Computed values

r2SCAN run on YTaN2 (Pnma), dilute H impurity finished: solution energy of H on the N site = 0.68 eV, ΔH_sol(H on N site) at saturation = 1.10 eV, misfit volume of substitutional hydrogen on the nitrogen sublattice = 0.1 Å^3
r2SCAN run on ditungsten trinitride (W2N3) (Cm), dilute H impurity finished: solution energy of H on the N site = 1.62 eV, ΔH_sol(H on N site) at saturation = 2.04 eV, misfit volume of substitutional hydrogen on the nitrogen sublattice = 0.3 Å^3